Computed values

crystal & case & theory & remark & result \\
\hline
reaction Al(CH3CH(CH2)CH3)2(CH3)* → Al(CH3CH(CH2)CH3)2* + CH3* on Al-terminated Al3Ta(110) & - & rev-vdW-DF2 & this method puts whole depositions too far uphill; a bond is so stretched that an adsorbate may be little more than its pieces & reaction energy for separately adsorbed reactants and products 0.20 eV \\
reaction CH$_3$N(CH$_2$)CHCHN(CH$_2$)CH$_2$(a) → CH$_3$N(CH)CHCHN(CH$_2$)CH$_2$(a) + H(a) on δ-Ni$_2$Si(100), Ni termination, b < a < c axis convention & - & r²SCAN+rVV10//rev-vdW-DF2 & not checked against measurements & reaction energy for separately adsorbed reactants and products 0.42 eV \\
decomposition of adsorbed cyclo[CH$_2$CH$_2$CH$_2$CHCHCH] to adsorbed 1,3-cyclohexadiene and adsorbed H on Ru(0001) & chd: 1,3-cyclohexadiene & RPBE//rev-vdW-DF2 & not checked against measurements & reaction energy for separately adsorbed reactants and products -0.05 eV \\
amorphous Ta$_2$O$_5$ with 4.7×10¹⁴ OH/cm² & reaction O-H* + Si(nPr)(OMe)3 → O-Si(nPr)(OMe)2* + MeOH (Si(nPr)(OMe)3 = trimethoxy(propyl)silane), cell footprint 1.27 nm² & r²SCAN+rVV10 & not checked against measurements; one patch of a glass that a learned potential made; the slab has a lower form & energy of the separated products relative to the separated reactants, with surface annealing -1.32 eV \\
the reaction CH3NH2* → CH2NH2* + H* on Si-terminated C49-TiSi2(021) (axes a < c < b) & - & r²SCAN+rVV10//rev-vdW-DF2 & not checked against measurements & reaction energy for separately adsorbed reactants and products -0.54 eV \\
amorphous HfO$_2$ with 6.7×10¹⁴ OH/cm² & reaction [C6H5S]* + Hf(NMe2)4 → NMe2* + [C6H5S]Hf(NMe2)3 (Hf(NMe2)4 = tetrakis(dimethylamido)hafnium) at a full inhibitor layer of benzenethiol (bound by PhSH + OH* → C6H5S* + H2O; 4.2 per nm²), less one molecule per cell,, cell footprint 1.19 nm² & HSE06-D3(BJ)//r²SCAN+rVV10 & not checked against measurements; one patch of a glass that a learned potential made; the separated products may be too high & ΔE$_{rxn}$ (separated reactants → separated products) 0.09 eV \\
the reaction Ti(N(CH3)2)* → Ti* + N(CH3)2* on Al-terminated γ-TiAl(110) & - & r²SCAN+rVV10//rev-vdW-DF2 & this method puts whole depositions too far uphill; the energy of spin polarization is rev-vdW-DF2's; the slab's lower magnetic state isn't used & reaction energy for separately adsorbed reactants and products 0.71 eV \\
α-cristobalite SiO2(101) with 4.9 single silanols per nm² & reaction O-Hf(MeCp)2(OMe)* + H → O-Hf(MeCp)2* + MeOH (ligand's removal by a hydrogen atom; following O-H* + Hf(MeCp)2Me(OMe) → O-Hf(MeCp)2(OMe)* + CH4; the grafted Hf is bonded to one O of the surface), 1.63 nm² cell & r²SCAN+rVV10 & not checked against measurements & ΔE$_{rxn}$ from the separated reactants to the separated products 0.03 eV \\
amorphous WO3 with 4.1 OH per nm² (a model of tungsten's native oxide) & reaction O-H* + Ru(tmm)(CO)3 → O-Ru(CO)3(tmm·H)* (Ru(tmm)(CO)3 = tricarbonyl(trimethylenemethane)ruthenium) at a full inhibitor layer of (dimethylamino)trimethylsilane (bound by SiMe3(NMe2) + H* → SiC3H9* + C2H7N; 2.7 per nm²), less one molecule per cell,, 1.46 nm² cell & HSE06-D3(BJ)//r²SCAN+rVV10 & not checked against measurements; one patch of a glass that a learned potential made & reaction energy with the products still adsorbed, referenced to the separated reactants 1.31 eV \\
surface reaction Ir(CH$_2$CHCH$_2$)(CO)$_3$* + O* ⟶ Ir(CH$_2$CCH$_2$)(CO)$_3$* + OH* on the Ir(211) slab & - & RPBE//rev-vdW-DF2 & this method puts whole depositions too far uphill & reaction energy for separately adsorbed reactants and products -0.88 eV \\
reaction SiH$_3$SiH$_2$SiH$_2$* → SiH$_2$SiH$_2$* + SiH$_3$* on Si-terminated IrSi(011) (axes b < a < c) & - & rev-vdW-DF2 & not checked against measurements; an adsorbate has partly split; a pose with a barely broken bond is lower & reaction energy for separately adsorbed reactants and products -1.05 eV \\
ligand-loss step Al(CH$_3$CH(CH$_2$)CH$_3$)F_ads → AlF_ads + CH$_3$CH(CH$_2$)CH$_3$_ads on the Al/Co-terminated CoAl(110) slab & - & rev-vdW-DF2 & this method puts whole depositions too far uphill & reaction energy for separately adsorbed reactants and products -0.27 eV \\